Simulation summary

With r2SCAN+U, we obtain for CsV(SO₄)₂ (P3̄, #147) a dE_g/dP of 30.7 meV/GPa, a calculated slope of E_g versus the natural logarithm of volume of -0.88 eV, a calculated volume deformation potential of the minimum direct band gap of -0.32 eV, a volume scaling exponent of the magnetic moment of 0.01 and a bulk modulus (K) of 28.7 GPa.
Calculations on Ca₃Ni₄Si₄ (calcium nickel silicide) (Immm, #71) with DFT (r2SCAN) yield a Ni 3d PDOS per atom integrated over occupied states of 9.0, a DOS-weighted average of E − E_F over occupied Ni 3d states of -2.06 eV, a Si 3p PDOS per atom integrated over occupied states of 3.4 and a DOS-weighted average of E − E_F over occupied Si 3p states of -2.99 eV.
Calculations on AgIn₃ intermetallic (Pm3̄m, #221) with DFT (r2SCAN) yield a N_4d(E_F) of Ag in states/(eV·Ag atom) of 0.052, a N_5s(E_F) of In in states/(eV·In atom) of 0.096 and a N_5p(E_F) of In in states/(eV·In atom) of 0.32.
Calculations on TlCoCl₄ (thallium cobalt chloride) (P1̄, #2) with hybrid DFT (HSE06) yield a calculated bandgap energy of 1.83 eV.
Calculations on Y4Fe3Al16 (P4/mmm) with DFT (r2SCAN) yield a volume scaling exponent of the magnetic moment of 1.76 and a bulk modulus (K) of 87.9 GPa.
With DFT (r2SCAN), we obtain for Hf₃CN₂ (P3̄m1, #164) a Hf 5d PDOS per atom integrated over occupied states of 2.5, a DOS-weighted average of E − E_F over occupied Hf 5d states of -4.64 eV, a C 2p PDOS per atom integrated over occupied states of 3.4, a DOS-weighted average of E − E_F over occupied C 2p states of -3.95 eV, a N 2p PDOS per atom integrated over occupied states of 4.2 and a DOS-weighted average of E − E_F over occupied N 2p states of -5.67 eV.
Calculations on Hf₂Ni₂Cu intermetallic (P4/mbm, #127) with DFT (r2SCAN) yield a ħω_p (intraband, unscreened) of 4.29 eV, a minimum principal-axis bare plasma energy ħω_p,min of 3.77 eV, a lowest-energy plasmon of 16.60 eV, a solar absorptance at zero transmittance of 41 %, a visible transmittance T_vis at a film thickness of 10 nm of 23 % and a bandwidth of hyperbolic dispersion of 0.00 eV.
With r2SCAN+U+rVV10, we obtain for TlCoSbCl₆ (P312, #149) a magnetization M of 0.33 μB/atom.